Simulation summary

| Crystal | Case | Method | Remark | Result |
|---|---|---|---|---|
| SiH₂ adsorption complex on OH-covered amorphous Al₂O₃, with 7.2 OH groups/nm² | intact molecule, surface coverage 0.90 nm^-2 | rev-vdW-DF2//r2SCAN+rVV10 | not checked against measurements; one small patch, and a learned potential made the glass; the surface is metastable, as it has a lower form; at best metastable, as a reacted form is lower in r2SCAN+rVV10; a bond of the surface opens | ΔE_ads (negative means binding) -1.90 eV |
| SiH(NMe2)3 adsorbed on bare α-quartz SiO2(0001), closed by siloxane bridges | intact molecule, surface coverage 0.70 nm^-2 | RPBE-D3//r2SCAN+rVV10 | not checked against measurements | ΔE_ads (negative means binding) -0.56 eV |
| HCl adsorption complex on OH-covered amorphous HfO₂, with 6.7 OH groups/nm² | intact molecule, surface coverage 0.84 nm^-2 | RPA@PBEsol//r2SCAN+rVV10 | not checked against measurements; one small patch, and a learned potential made the glass; at best metastable, as a reacted form is lower in r2SCAN+rVV10 | ΔE_ads (negative means binding) -0.33 eV |
| SiClF3 adsorbed on Si-terminated tetragonal MoSi2(112) | - | optB88-vdW//rev-vdW-DF2 | the same calculation in rev-vdW-DF2 missed its lab check | binding energy to the surface (negative if bound) -0.36 eV; formation energy ΔEf with respect to gaseous HF, SiH₄, HCl and H₂ -5.18 eV |
| OH on C-type (bixbyite) Y₂O₃(111) after fluorination to 3.1 bridging F per square nanometre | intact molecule, surface coverage 0.52 nm^-2 | rev-vdW-DF2//r2SCAN+rVV10 | not checked against measurements; the gap nearly closes, so it's sensitive to the cell and method; a bond of the surface opens | ΔE_ads (negative means binding) -2.15 eV |
| MeSO3H adsorbed on Si(100)-(2×1), with one H on each dimer atom | intact molecule, surface coverage 0.85 nm^-2 | RPBE-D3//r2SCAN+rVV10 | not checked against measurements | ΔE_ads (negative means binding) -0.37 eV |
| AlMe3 adsorbed on β-Si3N4(10-10) with 4.5 NH2 and 4.5 NH per nm² | intact molecule, surface coverage 0.76 nm^-2 | RPA+rSE@PBEsol//r2SCAN+rVV10 | not checked against measurements; counts from the monomer, though the vapour can be largely dimers | ΔE_ads (negative means binding) -1.53 eV |
| SiCl4 adsorbed on GaAs(100)-(2×2), ending in As dimers with one H each | coverage 0.78 per nm², intact | ωB97M-V//r2SCAN+rVV10 | not checked against measurements | ΔE_ads (negative means binding) -0.52 eV |
| SiH₂Cl₂ on the diamond (100) (2×1) reconstructed surface with each dimer atom capped by one H | intact molecule, surface coverage 0.99 nm^-2 | RPBE-D3//r2SCAN+rVV10 | not checked against measurements | ΔE_ads (negative means binding) -0.29 eV |
| CH₃CH(CH₃)NCHCH₃ adsorbed on the Ni/Si termination of NiSi(111) | - | rev-vdW-DF2 | this method missed its lab check | binding energy to the surface (negative if bound) -2.19 eV; E_form (ref. CH₄(g), NH₃(g), H₂(g)) 2.33 eV |
| O adatom on GaN(0001) with 0.75 ML NH₂ and 0.25 ML NH₃ (per top-layer Ga atom) | 0.95 adsorbates per nm² | ωB97M-V//r2SCAN+rVV10 | not checked against measurements; the slab has an unscreened polarization field | ΔE_ads (negative means binding) -2.66 eV; adsorption energy E_ads, with ½ E(O₂) as the adsorbate reference 0.02 eV |
| cyclic C(CH₂CH₃)CH₂CH₂CH₂CH adsorbed on Al-terminated RuAl(100) | - | rev-vdW-DF2 | this method missed its lab check | binding energy to the surface (negative if bound) -0.99 eV; formation energy ΔEf with respect to gaseous CH₄ and H₂ 4.89 eV |